the reaction Cu(cod)* → Cu(cyclo[CH2CH2CHCHCH2CHCHCH])* + H* on Cu(111), cod: 1,5-cyclooctadiene by optB88-vdW//rev-vdW-DF2 (remark: the same calculation in rev-vdW-DF2 missed its lab check; the barrier may be too low, as DFT didn't follow the whole path) -> activation barrier from the adsorbed reactant 1.41 eV
the reaction NHN* → N2* + H* on Mo(110) by r²SCAN+rVV10//rev-vdW-DF2 (remark: the same calculation in rev-vdW-DF2 missed its lab check) -> activation barrier from the adsorbed reactant 1.22 eV
reaction SiHOH* → OH* + SiH* on Ru/Si-terminated CsCl-type RuSi(110) by rev-vdW-DF2 (remark: this method missed its lab check) -> activation barrier from the adsorbed reactant 1.14 eV
*MoO$_{2}$Cl → *MoO$_{2}$ + *Cl on t-MoSi$_{2}$(112) (tetragonal phase, Si-terminated) by RPBE//rev-vdW-DF2 (remark: the surface itself rearranges) -> activation barrier from the adsorbed reactant 0.38 eV
reaction Al(N(CH3)2)(dmap)* → Al(N(CH3)2)* + dmap* on Al-terminated θ-CuAl2(001), dmap: 1-dimethylamino-2-propoxide by r²SCAN+rVV10//rev-vdW-DF2 (remark: the same calculation in rev-vdW-DF2 missed its lab check) -> activation barrier from the adsorbed reactant 1.72 eV
dissociation of adsorbed CH$_{3}$CC into CH$_{2}$CC* and H* on Si-terminated CoSi$_{2}$(111) by r²SCAN+rVV10//rev-vdW-DF2 (remark: the same calculation in rev-vdW-DF2 missed its lab check) -> activation barrier from the adsorbed reactant 1.68 eV
breakup of the adsorbed Ru(hfac)(CO)$_{2}$ complex into surface-bound Ru(CO)$_{2}$ and hfac fragments on the ruthenium (0001) surface, hfac: hexafluoroacetylacetonate by rev-vdW-DF2 (remark: this method missed its lab check; the saddle has no imaginary mode on a rigid slab; the barrier may be too low, as DFT didn't follow the whole path) -> activation barrier from the adsorbed reactant 0.63 eV
the reaction CH3C(CH2)N* → CH3C(CH)N* + H* on Al-terminated Al3Ta(110) by RPBE//rev-vdW-DF2 -> activation barrier from the adsorbed reactant 1.40 eV